Simulation summary

formula & system & functional & remark & reaction energy of the ligand's uptake [eV] \\
\hline
chlorinated monoclinic HfO2(-111), with 9.2 Cl per nm² & reaction HfH* + Cl* + H2(g) → HfH2* + HCl(g) at a top Hf atom (originally bonded to 4 O and 3 Cl), 1.31 nm² cell & ωB97M-V//r2SCAN+rVV10 & not checked against measurements; includes the strain of a crowded layer; may include a rearrangement of the surface & 1.35 \\
fluorinated (010)-oriented beta-phase Ga$_{2}$O$_{3}$, fluorine areal density 11.6×10¹⁴ cm⁻² & reaction GaCl2* + F* + HCl(g) → GaCl3* + HF(g) at a top Ga atom (originally bonded to 3 F and 2 O), cell area 1.37 nm² & ωB97M-V//r2SCAN+rVV10 & not checked against measurements; a state may be metastable; the surface is metastable, as it has a lower form & 0.56 \\
α-AlF$_{3}$(01$\bar{1}$2) + 1 AlF$_{3}$ & reaction Al* + F* + SiBr4(g) → AlBr* + SiFBr3(g) at the added Al atom (originally bonded to 5 F), cell area 1.92 nm² & RPBE//r2SCAN+rVV10 & not checked against measurements & -0.12 \\
(10$\bar{1}$0) surface of fluorinated wurtzite-type ZnO, 11.9 F atoms/nm² & reaction Zn(Me2amd)* + F* + H(Me2amd)(g) → Zn(Me2amd)2* + HF(g) (Me2amd = N,N'-dimethylacetamidinate) at a top Zn atom (originally bonded to 4 F and 1 O), cell area 1.34 nm² & RPBE//r2SCAN+rVV10 & not checked against measurements; the surface is metastable, as it has a lower form & 1.22 \\
clean α-Al$_{2}$O$_{3}$(0001) & reaction Al* + CH3SH(g) → Al(SCH3)* + H* (on O) at a top Al atom (originally bonded to 3 O), cell area 1.37 nm² & rev-vdW-DF2//r2SCAN+rVV10 & not checked against measurements & -1.42 \\
HfF$_{4}$ in the amorphous phase & reaction HfBr3* + F* + SiBr4(g) → HfBr4* + SiFBr3(g) at a top Hf atom (originally bonded to 6 F), cell area 1.39 nm² & HSE06-D3(BJ)//r2SCAN+rVV10 & not checked against measurements; a state may be metastable; one site of one small amorphous model & 0.31 \\
β-ZrF4(-111) & reaction Zr(acac)3* + F* + Sn(acac)2(g) → Zr(acac)4* + SnF(acac)(g) at a top Zr atom (originally bonded to 6 F), 1.80 nm² cell & HSE06-D3(BJ)//r2SCAN+rVV10 & not checked against measurements; a state may be metastable & 0.32 \\